DFT results

Compound & Symmetry & System & Theory & Result \\
\hline
Ba2Rh & P-3m1 & (10-10) surface, 15.4 Å film & r²SCAN & average nearest-neighbor distance ⟨d$_{NN}$⟩ 2.886 Å; height difference between the highest and lowest nuclei in the film 14.10 Å; shortest interatomic distance d$_{min}$ 2.757 Å \\
Ti$_{4}$GeC$_{2}$Bi & P$\bar{6}$m2 & (11$\bar{2}$0)-oriented surface, slab thickness = 6.3 Å & HSE06 & electronic density of states near the Fermi level (within about 0.2 eV) 0.443 states/eV per atom \\